{"compound": "K3AcNp2Te6", "space_group": "C2/m, No. 12", "method": "HSE06", "calculated VBM–CBM gap [eV]": 1.58}
{"compound": "Zn2SnS4", "space_group": "P-42m, No. 111", "method": "r2SCAN", "ab-plane effective electron mass [mₑ]": 0.26, "electron effective mass along [001] [mₑ]": 0.25}